Calculated properties

Task: estimate the DFT (PBEsol) result for Crᵢ migration in bixbyite diindium trioxide (path: the lowest for long-range travel, charge +3) (remark: depends on the cell's size; a rival form or path lies close; the supercell may bias an open shell's anisotropy; not checked against measurements).
Answer: slope of the migration barrier with tensile biaxial strain in the (001) plane (minimum over orientations) -250 meV/%, slope of the migration barrier with tensile biaxial strain in the (001) plane (maximum over orientations) 81 meV/%, slope of the migration barrier with tensile strain under uniaxial stress along [110] (minimum over orientations) -134 meV/% and slope of the migration barrier with tensile strain under uniaxial stress along [110] (maximum over orientations) 138 meV/%

Q: What does DFT (PBEsol) give for interstitial vanadium diffusion in corundum (aluminum(III) oxide) (path: the lowest for long-range travel along one line, charge +2) (remark: the supercell may bias an open shell's anisotropy; not checked against measurements)?
A: The slope of the migration barrier with tensile biaxial strain in the (001) plane is -119 meV/%, the slope of the migration barrier with tensile strain under uniaxial stress along [100] (minimum over orientations) is -67 meV/% and the slope of the migration barrier with tensile strain under uniaxial stress along [100] (maximum over orientations) is -20 meV/%.